Simulation summary

clean (110) facet of W, reaction Hf(NMe2)4 → C8H23HfN4* + H* (by C-H scission; Hf(NMe2)4 = tetrakis(dimethylamido)hafnium) at a full inhibitor layer of butyltrihydroxysilane (bound by Si(nBu)(OH)3 → SiC4H11O3* + ½ H2; 5.4 per nm²), less one molecule per cell,, 1.48 nm² surface unit cell, gas-phase pressure of 10 Pa | transition-state theory on optB88-vdW//r2SCAN+rVV10 (remark: not checked against measurements; from a constrained structure, not a true saddle; the final products' energy is unknown; the reference layer relaxed to a lower form; with estimated vibrations) | log10 of the net turnover frequency in s⁻¹ at 150 °C, neglecting competing reactions -60.0 | log10 of the net turnover frequency in s⁻¹ at 250 °C, neglecting competing reactions -49.8 | log10 of the net turnover frequency in s⁻¹ at 350 °C, neglecting competing reactions -42.9
bare amorphous HfO2, reaction [C4H9S]* + Ru(tmm)(CO)3 → [C4H9S]Ru(tmm)(CO)2* + CO (Ru(tmm)(CO)3 = tricarbonyl(trimethylenemethane)ruthenium) at a full inhibitor layer of butanethiol (bound by BuSH → C4H9S* + H*; 0.8 per nm²), 1.19 nm² cell, gas at 10 Pa | transition-state theory on r2SCAN+rVV10 (remark: not checked against measurements; an unconfirmed saddle; one patch of a glass that a learned potential made; with estimated vibrations) | log10 of the net turnover frequency in s⁻¹ at 150 °C, neglecting competing reactions -8.5 | log10 of the net turnover frequency in s⁻¹ at 250 °C, neglecting competing reactions -6.4 | log10 of the net turnover frequency in s⁻¹ at 350 °C, neglecting competing reactions -5.3
clean (0001) facet of Ru, reaction [C4H9S]* + TiI4 → I* + [C4H9S]TiI3 at a full inhibitor layer of butanethiol (bound by BuSH → C4H9S* + ½ H2; 5.7 per nm²), less one molecule per cell,, 1.57 nm² surface unit cell, gas-phase pressure of 10 Pa | transition-state theory on rev-vdW-DF2//r2SCAN+rVV10 (remark: not checked against measurements; from a constrained structure, not a true saddle; the adsorbed precursor is ionized, so this holds only at about one per cell; the products lie above the transition state; the separated products may be too high; the top may be a constrained point on the way into the layer; with estimated vibrations) | log10 of the net turnover frequency in s⁻¹ at 250 °C, neglecting competing reactions -4.3 | log10 of the net turnover frequency in s⁻¹ at 400 °C, neglecting competing reactions -3.6 | log10 of the net turnover frequency in s⁻¹ at 550 °C, neglecting competing reactions -3.1
bare Cu(111), reaction [C4H10Si]H* + Ru(EtCp)2 → [C4H10Si]Ru(EtCp)* + EtCpH (Ru(EtCp)2 = bis(ethylcyclopentadienyl)ruthenium) at a full inhibitor layer of butylsilane (bound by SiH3(nBu) → SiC4H11* + ½ H2; 6.1 per nm²), less one molecule per cell,, 1.48 nm² cell, gas at 10 Pa | transition-state theory on optB88-vdW//r2SCAN+rVV10 (remark: not checked against measurements; from a constrained structure, not a true saddle; its electronic state is in doubt; the final products' energy is unknown; with estimated vibrations) | log10 of the net turnover frequency in s⁻¹ at 150 °C, neglecting competing reactions -59.6 | log10 of the net turnover frequency in s⁻¹ at 250 °C, neglecting competing reactions -48.3 | log10 of the net turnover frequency in s⁻¹ at 350 °C, neglecting competing reactions -40.6
amorphous SiO2 with 4.1×10¹⁴ OH/cm², reaction [C6H5O3P]H* + HfCl4 → [C6H5O3P]HfCl3* + HCl at a full inhibitor layer of phenylphosphonic acid (bound by PhPO3H2 + OH* → PC6H6O3* + H2O; 3.4 per nm²), 1.45 nm² surface unit cell, gas-phase pressure of 10 Pa | transition-state theory on r2SCAN+rVV10 (remark: not checked against measurements; a chelated product may be lower; no saddle was found; one patch of a glass that a learned potential made; the products lie above the transition state; the slab has a lower form; with estimated vibrations) | log10 of the net turnover frequency in s⁻¹ at 350 °C, neglecting competing reactions 1.0
clean TiN(100), reaction RuCpEt(CO)2 → Ru(C5H5)Et(CO)* + CO* (RuCpEt(CO)2 = dicarbonyl(cyclopentadienyl)(ethyl)ruthenium) at a full inhibitor layer of acetylacetone (enol) (bound by Hacac → C5H7O2* + ½ H2; 3.4 per nm²), less one molecule per cell,, 1.78 nm² surface unit cell, gas-phase pressure of 10 Pa | transition-state theory on r2SCAN+rVV10 (remark: not checked against measurements; an unconfirmed saddle; its electronic state is in doubt; the product can fall back, so it assumes a further step that takes 1 s; with estimated vibrations) | log10 of the net turnover frequency in s⁻¹ at 150 °C, neglecting competing reactions -26.3 | log10 of the net turnover frequency in s⁻¹ at 250 °C, neglecting competing reactions -24.4 | log10 of the net turnover frequency in s⁻¹ at 350 °C, neglecting competing reactions -23.1
Ge(100)-(2×1), with one H on each dimer atom, reaction Ge-H* + PH2(tBu) → Ge-tBu* + PH3 (PH2(tBu) = (tert-butyl)phosphine), 1.28 nm² cell, gas at 10 Pa | transition-state theory on ωB97M-V//r2SCAN+rVV10 (remark: r2SCAN+rVV10 missed its lab check on sticking probabilities; from a constrained structure, not a true saddle; with estimated vibrations) | log10 of the net turnover frequency in s⁻¹ at 150 °C, neglecting competing reactions -26.4 | log10 of the net turnover frequency in s⁻¹ at 250 °C, neglecting competing reactions -21.4 | log10 of the net turnover frequency in s⁻¹ at 350 °C, neglecting competing reactions -18.0 | log10 of the net turnover frequency in s⁻¹ at 450 °C, neglecting competing reactions -15.5
β-Si3N4(0001) with 6.0 OH and 6.0 NH per nm², carrying the product of O-H* + Mo(NMe2)4 → O-Mo(NMe2)3* + HNMe2, reaction Mo(NMe2)3* + H2 → MoH(NMe2)2* + HNMe2, 1.50 nm² surface unit cell, gas-phase pressure of 10 Pa | transition-state theory on optB88-vdW//r2SCAN+rVV10 (remark: not checked against measurements; a bond of the adsorbed molecule is much longer than in the gas; the precursor's own reaction is doubtful; the slab has a lower form) | log10 of the net turnover frequency in s⁻¹ at 150 °C, neglecting competing reactions -11.8 | log10 of the net turnover frequency in s⁻¹ at 250 °C, neglecting competing reactions -9.1 | log10 of the net turnover frequency in s⁻¹ at 350 °C, neglecting competing reactions -7.2 | log10 of the net turnover frequency in s⁻¹ at 450 °C, neglecting competing reactions -5.9
amorphous MoO3 with an OH density of 4.1 nm⁻², as a model of native Mo oxide, reaction Ru(tmm)(CO)3 → Ru(tmm)(CO)2* + CO (Ru(tmm)(CO)3 = tricarbonyl(trimethylenemethane)ruthenium) at a full inhibitor layer of pyridine (bound by pyridine → C5H4N* + H*; 2.0 per nm²), 1.46 nm² surface unit cell, gas-phase pressure of 10 Pa | transition-state theory on HSE06-D3(BJ)//r2SCAN+rVV10 (remark: not checked against measurements; a structure isn't fully relaxed; its electronic state is in doubt; one patch of a glass that a learned potential made; with estimated vibrations) | log10 of the net turnover frequency in s⁻¹ at 150 °C, neglecting competing reactions -11.1 | log10 of the net turnover frequency in s⁻¹ at 250 °C, neglecting competing reactions -8.9 | log10 of the net turnover frequency in s⁻¹ at 350 °C, neglecting competing reactions -7.4
amorphous Ta2O5 with 4.7 OH per nm², reaction Mo(MeCp)(CO)2(NO) → Mo(CO)2(NO)* + MeCp* (Mo(MeCp)(CO)2(NO) = dicarbonyl(methylcyclopentadienyl)(nitrosyl)molybdenum), 1.27 nm² cell, gas at 10 Pa | transition-state theory on ωB97M-V//r2SCAN+rVV10 (remark: r2SCAN+rVV10 missed its lab check on sticking probabilities; one patch of a glass that a learned potential made; the product can fall back, so it assumes a further step that takes 1 s; the saddle may be that of another motion; the slab has a lower form; with estimated vibrations) | log10 of the net turnover frequency in s⁻¹ at 150 °C, neglecting competing reactions -12.6 | log10 of the net turnover frequency in s⁻¹ at 250 °C, neglecting competing reactions -11.3 | log10 of the net turnover frequency in s⁻¹ at 350 °C, neglecting competing reactions -11.9 | log10 of the net turnover frequency in s⁻¹ at 450 °C, neglecting competing reactions -12.3
(0001) face of 4H-SiC with a single hydrogen atom on every outermost silicon, reaction Si-H* + Hf(OtBu)4 → Si-Hf(OtBu)3* + tBuOH (Hf(OtBu)4 = tetrakis(tert-butoxo)hafnium), 1.56 nm² surface unit cell, gas-phase pressure of 10 Pa | transition-state theory on rev-vdW-DF2//r2SCAN+rVV10 (remark: this method missed its lab check on sticking probabilities; from a constrained structure, not a true saddle; on the hexagonally stacked one of this polytype's two terraces; with estimated vibrations) | log10 of the net turnover frequency in s⁻¹ at 150 °C, neglecting competing reactions -26.0 | log10 of the net turnover frequency in s⁻¹ at 250 °C, neglecting competing reactions -22.3 | log10 of the net turnover frequency in s⁻¹ at 350 °C, neglecting competing reactions -19.7 | log10 of the net turnover frequency in s⁻¹ at 450 °C, neglecting competing reactions -17.8
clean (110) facet of Mo, reaction Si(NCO)4 → Si(NCO)3* + NCO* at a full inhibitor layer of aniline (bound by aniline → C6H6N* + ½ H2; 2.6 per nm²), less one molecule per cell,, 1.54 nm² surface unit cell, gas-phase pressure of 10 Pa | transition-state theory on optB88-vdW//r2SCAN+rVV10 (remark: not checked against measurements; the product can fall back, so it assumes a further step that takes 1 s; with estimated vibrations) | log10 of the net turnover frequency in s⁻¹ at 150 °C, neglecting competing reactions 1.3 | log10 of the net turnover frequency in s⁻¹ at 250 °C, neglecting competing reactions 1.1 | log10 of the net turnover frequency in s⁻¹ at 350 °C, neglecting competing reactions 0.9
Si(110), with one H on each top Si atom, reaction Si-H* + Hf(NEtMe)4 → Si-Hf(NEtMe)3* + HNEtMe (Hf(NEtMe)4 = tetrakis(ethylmethylamido)hafnium), 1.25 nm² cell, gas at 10 Pa | transition-state theory on r2SCAN+rVV10 (remark: this method missed its lab check on sticking probabilities; a higher saddle may lie on the way; crowded by its periodic images) | log10 of the net turnover frequency in s⁻¹ at 150 °C, neglecting competing reactions -3.7 | log10 of the net turnover frequency in s⁻¹ at 250 °C, neglecting competing reactions -3.6 | log10 of the net turnover frequency in s⁻¹ at 350 °C, neglecting competing reactions -3.4 | log10 of the net turnover frequency in s⁻¹ at 450 °C, neglecting competing reactions -3.3
wurtzite CoO(0001) with 5.7 bridging OH per nm² (a model of cobalt's native oxide), reaction O-H* + RuCpEt(CO)2 → O-RuEt(CO)2* + CpH (RuCpEt(CO)2 = dicarbonyl(cyclopentadienyl)(ethyl)ruthenium), 1.40 nm² cell, gas at 10 Pa | transition-state theory on HSE06-D3(BJ)//r2SCAN+rVV10 (remark: r2SCAN+rVV10 missed its lab check on sticking probabilities) | log10 of the net turnover frequency in s⁻¹ at 150 °C, neglecting competing reactions -14.1 | log10 of the net turnover frequency in s⁻¹ at 250 °C, neglecting competing reactions -11.8 | log10 of the net turnover frequency in s⁻¹ at 350 °C, neglecting competing reactions -10.2 | log10 of the net turnover frequency in s⁻¹ at 450 °C, neglecting competing reactions -9.0
amorphous Al2O3 with 7.2×10¹⁴ OH/cm², reaction O-H* + MoCl5 → O-MoCl4* + HCl at a full inhibitor layer of phenylphosphonic acid (bound by PhPO3H2 + OH* → PC6H6O3* + H2O; 3.6 per nm²), less one molecule per cell,, 1.11 nm² surface unit cell, gas-phase pressure of 10 Pa | transition-state theory on rev-vdW-DF2//r2SCAN+rVV10 (remark: not checked against measurements; one patch of a glass that a learned potential made; the slab has a lower form; with estimated vibrations) | log10 of the net turnover frequency in s⁻¹ at 250 °C, neglecting competing reactions -5.4 | log10 of the net turnover frequency in s⁻¹ at 400 °C, neglecting competing reactions -4.7 | log10 of the net turnover frequency in s⁻¹ at 550 °C, neglecting competing reactions -4.2
disordered RuO2 layer on Ru(0001), with 3.8 OH per nm² (a model of ruthenium's native oxide), reaction C4H9S* + H2O → BuSH + OH* at a full inhibitor layer of butanethiol (bound by BuSH + OH* → C4H9S* + H2O; 3.8 per nm²), 1.57 nm² cell, gas at 10 Pa | transition-state theory on optB88-vdW//r2SCAN+rVV10 (remark: r2SCAN+rVV10 missed its lab check on layers' densities and losses; a higher saddle may lie on the way; a structure isn't fully relaxed; its electronic state is in doubt; one patch of a glass that a learned potential made; the loss may only thin the layer) | log10 of the net turnover frequency in s⁻¹ at 150 °C, neglecting competing reactions -12.6 | log10 of the net turnover frequency in s⁻¹ at 250 °C, neglecting competing reactions -9.2 | log10 of the net turnover frequency in s⁻¹ at 350 °C, neglecting competing reactions -7.2 | log10 of the net turnover frequency in s⁻¹ at 450 °C, neglecting competing reactions -5.9